Calculated properties

Crystal	Symmetry	Method	Depth of the polar well [meV per atom]	Barrier to reversing the polarisation [meV per atom]
trigonal ZnBeS2	#156	vdW-DF3-opt2	265.0	265.0
monoclinic LiH4BO4	#3	r²SCAN+rVV10	202.2	202.2